Calculated properties

| crystal | space group | theory | result |
|---|---|---|---|
| La2AuIn | Fm-3m | GGA-PBE | net magnetic moment 0.05 μB/atom |
| tetragonal Rb$_2$AlF$_5$ | P4/mmm | DD-r2SCANH with spin-orbit coupling | excess of the least direct gap over the band gap by DD-r2SCANH 0.06 eV |